First-principles data

Calculations on HF/GeO2(110) (rutile, 8.4 molecules nm⁻² adsorbed on the clean surface) (1.07 nm² cell) with r2SCAN+rVV10 (remark: from a provisional projection; sensitive to the slab's thickness) yield an average O-Ge back-bond ICOHP before surface modification (bonds that stay intact, surface O that receives 1 added H) of -7.64 eV and a final-state average ICOHP of the unbroken back bonds to Ge of surface O atoms having 1 added H neighbours of -5.45 eV.

Calculations on germanium (111), monolayer hydrogen-terminated (one H per top Ge atom), after 7.2 H per nm² are replaced by chlorine (1.25 nm² cell) with r2SCAN+rVV10 (remark: from a provisional projection) yield an average back-bond ICOHP to Ge before surface modification (bonds that stay intact, surface Ge that receives 1 added Cl) of -5.29 eV and a ⟨ICOHP⟩ of intact Ge–Ge backbonds, after modification, surface Ge with 1 added Cl of -5.29 eV.